Computed values

N solute at the Ir Σ5(310)[001] STGB (fcc), interstitial segregant, 4.28 atoms/nm² of boundary; r2SCAN + Landauer transport (remark: this method missed its lab check on pure metals' clean boundaries; the solute changed the boundary's structure; the functionals differ widely on the added resistance; may not be converged); solute contribution to the specific grain boundary resistance -0.018 fΩ m²; RA 0.771 fΩ m²; electron reflection coefficient R (mean) 61.2 %; ballistic Landauer conductance per unit area 0.7930 ×10¹⁵ S/m²
O at the asymmetric 52.2° grain boundary (3 -4 0)/(2 -11 10) (Σ75) in fcc Cu, lowest arrangement found, 8.34 solute atoms per nm²; r2SCAN + Landauer transport (remark: this method missed its lab check on pure metals' clean boundaries; a lower structure may exist); solute contribution to the specific grain boundary resistance 1.576 fΩ m²; RA 1.77 fΩ m²; electron reflection coefficient R (mean) 67.4 %; ballistic Landauer conductance per unit area 0.3806 ×10¹⁵ S/m²
Σ3 (112) symmetric tilt grain boundary about the [1-10] axis in CsCl-type RuAl, with an interstitial F, number of solute atoms per unit GB area = 1.15 nm⁻²; r2SCAN + Landauer transport (remark: this method missed its lab check on pure metals' clean boundaries; may not be converged); solute contribution to the specific grain boundary resistance 0.128 fΩ m²; RA 0.783 fΩ m²; electron reflection coefficient R (mean) 51.6 %; ballistic Landauer conductance per unit area 0.6587 ×10¹⁵ S/m²
Cl at a (11-22)[1-100] STGB in hcp Ru, on Ru sites, solute coverage 4.23 atoms/nm²; r2SCAN + Landauer transport (remark: this method missed its lab check on pure metals' clean boundaries; may not be converged); solute contribution to the specific grain boundary resistance 0.271 fΩ m²; RA 0.663 fΩ m²; electron reflection coefficient R (mean) 52.6 %; ballistic Landauer conductance per unit area 0.7942 ×10¹⁵ S/m²
interstitial H at the Σ11 (113)[1-10] symmetric tilt grain boundary in L12 Al3Sc, 1.81 solute atoms per nm²; LAK + Landauer transport (remark: the same calculation in r2SCAN missed its lab check on pure metals' clean boundaries; may not be converged); solute contribution to the specific grain boundary resistance -0.43 fΩ m²; RA 1.35 fΩ m²; electron reflection coefficient R (mean) 43.5 %; ballistic Landauer conductance per unit area 0.3225 ×10¹⁵ S/m²
interstitial B at the (131) twin boundary in C54 TiSi2, 1.37 solute atoms per nm², with a the shortest axis and c the longest; PBEsol + Landauer transport (remark: the same calculation in r2SCAN missed its lab check on pure metals' clean boundaries; may not be converged); solute contribution to the specific grain boundary resistance 0.050 fΩ m²; RA 1.97 fΩ m²; electron reflection coefficient R (mean) 55.1 %; ballistic Landauer conductance per unit area 0.2800 ×10¹⁵ S/m²
interstitial O at the asymmetric 52.2° grain boundary (3 -4 0)/(2 -11 10) (Σ75) in fcc Rh, site ranked 20 of 164 from the most stable by a learned potential, 0.92 solute atoms per nm²; PBEsol + Landauer transport (remark: the same calculation in r2SCAN missed its lab check on pure metals' clean boundaries; the solute changed the boundary's structure); solute contribution to the specific grain boundary resistance 0.002 fΩ m²; RA 0.425 fΩ m²; average probability that an electron coming from the (3 -4 0) grain is reflected 49.9 %; average probability that an electron coming from the (2 -11 10) grain is reflected 49.3 %; ballistic Landauer conductance per unit area 1.166 ×10¹⁵ S/m²
P substituting for Si at the (011) twin boundary in MnP-type NiSi, 3.01 solute atoms per nm²; LAK + Landauer transport (remark: the same calculation in r2SCAN missed its lab check on pure metals' clean boundaries; may not be converged); solute contribution to the specific grain boundary resistance 0.010 fΩ m²; RA 1.90 fΩ m²; electron reflection coefficient R (mean) 51.5 %; ballistic Landauer conductance per unit area 0.2715 ×10¹⁵ S/m²
Σ5 (310)[001] symmetric tilt GB in CsCl-type NiAl with Co on Al sites, number of solute atoms per unit GB area = 1.29 nm⁻²; r2SCAN + Landauer transport (remark: this method missed its lab check on pure metals' clean boundaries; the functionals differ widely on the added resistance; what a magnetic solute adds depends strongly on the functional; may not be converged); solute contribution to the specific grain boundary resistance -0.005 fΩ m²; RA 0.570 fΩ m²; electron reflection coefficient R (mean) 36.3 %; ballistic Landauer conductance per unit area 0.6374 ×10¹⁵ S/m²
Co substituting for Al at the (211) twin boundary in θ-CuAl2, 2.71 solute atoms per nm²; r2SCAN + Landauer transport (remark: this method missed its lab check on pure metals' clean boundaries; may include another fault beside the boundary; what a magnetic solute adds depends strongly on the functional; the functionals differ on the solute's moment; may not be converged); solute contribution to the specific grain boundary resistance 0.408 fΩ m²; RA 1.32 fΩ m²; electron reflection coefficient R (mean) 55.7 %; ballistic Landauer conductance per unit area 0.4213 ×10¹⁵ S/m²
Mn at the Σ3 (111)[1-10] symmetric tilt grain boundary in bcc Mo, substituting for Mo, 1.45 solute atoms per nm²; LDA + Landauer transport (remark: the same calculation in r2SCAN missed its lab check on pure metals' clean boundaries; what a magnetic solute adds depends strongly on the functional; the functionals differ on the solute's moment; may not be converged; its magnetic state is unsure); solute contribution to the specific grain boundary resistance -0.001 fΩ m²; RA 0.757 fΩ m²; electron reflection coefficient R (mean) 49.0 %; ballistic Landauer conductance per unit area 0.6474 ×10¹⁵ S/m²
fluorite CoSi2 Σ11 (113)[1-10] symmetric tilt boundary with S replacing Si, number of solute atoms per unit GB area = 1.07 nm⁻²; LAK + Landauer transport (remark: the same calculation in r2SCAN missed its lab check on pure metals' clean boundaries; may not be converged); solute contribution to the specific grain boundary resistance 0.4 fΩ m²; RA 2.46 fΩ m²; electron reflection coefficient R (mean) 66.1 %; ballistic Landauer conductance per unit area 0.2688 ×10¹⁵ S/m²
P at the Σ3 (111)[1-10] STGB in bcc W, interstitial segregant, 2.87 atoms/nm² of boundary; LAK + Landauer transport (remark: the same calculation in r2SCAN missed its lab check on pure metals' clean boundaries; the functionals differ widely on the added resistance; may not be converged; the boundary changed form in its last relaxation); solute contribution to the specific grain boundary resistance 0.010 fΩ m²; RA 1.68 fΩ m²; electron reflection coefficient R (mean) 55.4 %; ballistic Landauer conductance per unit area 0.3287 ×10¹⁵ S/m²